the reaction NH3* → NH2* + H* on Ru(0001) precovered with 1.3 cod per nm² (1.59 nm² cell, cod: 1,5-cyclooctadiene) was studied in harmonic transition-state theory on RPBE//rev-vdW-DF2 (remark: any barrier to entering the layer is left out), where its base-10 logarithm of the reaction probability per incident gas molecule at 300 °C, if not blocked by the layer equals -9.4.

Si₂H₆(a) → SiH₃SiH₂(a) + H(a) on Si-terminated Mo₃Si(110) predosed to a coverage of 17.7 F atoms/nm² (slab area 1.35 × 10⁻¹⁴ cm² per cell) was studied in r2SCAN+rVV10//rev-vdW-DF2 (remark: not checked against measurements; the surface itself rearranges; it may split as it lands; the layer rearranges into a higher form than its reference, and a lower one may exist; an adsorbed state may be short-lived), where its Δ_rE for separately adsorbed species equals 1.80 eV.

Within HSE06 on r2SCAN geometries, MgZnO2 (Pmc21) with Sb on 6.25% of the Zn sites (1.3×10²¹ cm⁻³) (ordered alloy, periodic array of neutral dopants, at the undoped r2SCAN lattice, site symmetry m, no spin-orbit coupling) (remark: this method missed its lab check; another form is close in energy, and other methods may prefer it) is found to have a Drude optical mass parallel to a for the undoped host bands rigidly filled with the same number of conduction electrons of 0.480 m0, a m*_opt along b (rigid-band model of the undoped host at the same electron density) of 0.496 m0 and a m_opt,∥c (undoped host, RBA, matched electron concentration) of 0.488 m0.

Within HSE06-D3(BJ)//r2SCAN+rVV10, the reaction Ga* + 3 F* + 2 NH3(g) → Ga vacancy + GaF(NH2)2(g) + 2 HF(g) at a top Ga atom (originally bonded to 5 F) on fivefold site on the (011̄2) surface of GaF₃ (periodic surface cell, 2.01 nm² in area) (remark: r2SCAN+rVV10 missed its lab check on which materials etch) is found to have an overall reaction energy per atom removed of 4.86 eV.